Simulation summary

Compound, Symmetry, Theory, Softest optical mode frequency at q = 0 (negative if unstable) [cm^-1]
BaTa2S6, P-31m, r2SCAN meta-GGA, -58.88
InAl3P3Sb, Pmm2, SG4, 57.25